## amorphous InGaZnO4 with a low mass density of 4.75 g cm⁻³, Ga atom (bonded to 5 O; to 4 O without the defect; 2.87 Å from the defect) at interstitial H (charge -1; as a hydroxyl; nearest metals Zn at 2.3 Å, In at 2.6 Å, In at 2.7 Å, In at 2.8 Å and Ga at 2.9 Å)
HSE06 on r²SCAN geometries results
remark: such values missed their lab check; a learned potential made the glass; metals trap two of the electrons, and in HSE06 such forms are almost never as stable as charge +1; includes a lasting rearrangement of the glass
gallium-71 quadrupolar coupling C_Q: 16.7 MHz